Calculated properties

With r2SCAN meta-GGA, we obtain for Al2 Ir2 Mn1 Ni1 V2 (space group P$\bar{4}$m2, no. 115) a small-sphere absorption in water over the 400–700 nm range of 12 μm²/μm³ and a small-sphere absorption in water over the 700–1350 nm range of 5.6 μm²/μm³.

With r2SCAN meta-GGA, we obtain for Ni21Zn2B6 (space group Fm-3m) a first-neighbor distance r(Ni–B) of 2.05 Å, a first-neighbor distance r(Ni–Ni) of 2.38 Å and a first-neighbor distance r(Ni–Zn) of 2.39 Å.